Simulation summary

TiRu3Al2 (010) in Cmmm, orthorhombic, 19.0 Å film
functional: DFT (LDA)
remark: doubtful: it includes the strain energy of another functional's geometry
surface formation energy: 2.56 J/m2

MgPd2Ag6 (100) in C2/m, monoclinic, 11.5 Å film
functional: PET-MAD-S 1.6 (machine-learned potential)
surface formation energy: 1.17 J/m2

HfNb2C3 in P-3m1, (10-10) surface, 11.0 Å film
functional: MACE-MPA-0 (machine-learned potential)
surface formation energy: 3.12 J/m2

Pt3Ag2 (10-10) in P-3m1, trigonal, 9.5 Å film
functional: DFT (r2SCAN)
surface formation energy: 1.73 J/m2

TiMoVO6 (100) in P42nm, tetragonal, 9.4 Å film
functional: DFT (LDA)
remark: doubtful: it includes the strain energy of another functional's geometry
surface formation energy: 1.18 J/m2

CaB2C2 (100) in I4/mcm, tetragonal, 8.0 Å film
functional: DFT (r2SCAN)
surface formation energy: 2.40 J/m2

Mo3RuCo2Si3 in P3m1, (11-20) surface, 5.9 Å film
functional: DFT (r2SCAN)
surface formation energy: 2.32 J/m2

AgBO2 in C2/c, (001) surface, 11.4 Å film
functional: PET-OMAD-S (machine-learned potential)
surface formation energy: 0.67 J/m2

Sc2Zn2Al in P4/mbm, (100) surface, 6.7 Å film
functional: SG4
remark: doubtful: it includes the strain energy of another functional's geometry
surface formation energy: 1.59 J/m2

CuBi3O6 in P2/m, (110) surface, 6.3 Å film
functional: MACE-MPA-0+D3(BJ) (machine-learned potential)
surface formation energy: 0.60 J/m2

AgSbTe2 in C2/m, (010) surface, 6.5 Å film
functional: hybrid DFT (HSE06)
remark: doubtful: it includes the strain energy of another functional's geometry
surface formation energy: 0.41 J/m2

CaTl2Br4 (100) in C2/m, monoclinic, 12.2 Å film
functional: HISS
remark: doubtful: it includes the strain energy of another functional's geometry
surface formation energy: 0.07 J/m2

Y3NiGa3Sn2 (10-10) in P-62m, hexagonal, 18.7 Å film
functional: hybrid DFT (HSE06)
remark: doubtful: it includes the strain energy of another functional's geometry
surface formation energy: 0.85 J/m2

YIrSi3 (100) in I4mm, tetragonal, 4.2 Å film
functional: r2SCAN+SOC
remark: doubtful: it includes the strain energy of another functional's geometry
surface formation energy: 1.43 J/m2

Ta4Mo3 (11-20) in R3m, rhombohedral, 6.8 Å film
functional: EAM (force field)
surface formation energy: 2.14 J/m2

TbAg2Si2 (100) in I4/mmm, tetragonal, 4.1 Å film
functional: PBEsol+SOC
surface formation energy: 1.41 J/m2

Pd2NiAu (10-10) in R-3m, rhombohedral, 6.4 Å film
functional: EAM (force field)
surface formation energy: 1.48 J/m2

TaMo3 (100) in P4/nmm, tetragonal, 9.5 Å film
functional: r2SCAN+SOC
remark: doubtful: it includes the strain energy of another functional's geometry
surface formation energy: 3.68 J/m2

MnFe2Ni2 (0001) in R-3m, rhombohedral, 4.0 Å film
functional: HISS
remark: doubtful: it includes the strain energy of another functional's geometry
surface formation energy: 1.43 J/m2

Ti2NbRu6Al3 (10-10) in P-3m1, trigonal, 3.7 Å film
functional: DFT (r2SCAN)
surface formation energy: 2.86 J/m2

MnAu5Cu6 (001) in Immm, orthorhombic, 5.9 Å film
functional: DFT-PBEsol
surface formation energy: 1.40 J/m2

V2Al3 (001) in P4132, cubic, 10.0 Å film
functional: PET-OMat-S (machine-learned potential)
surface formation energy: 1.74 J/m2

RhNi3 (111) in Pm-3m, cubic, 4.1 Å film
functional: hybrid DFT (HSE06)
remark: doubtful: it includes the strain energy of another functional's geometry
surface formation energy: 1.49 J/m2

Hf5MnRh4 (110) in P4/mmm, tetragonal, 6.8 Å film
functional: MACE-MPA-0 (machine-learned potential)
surface formation energy: 1.57 J/m2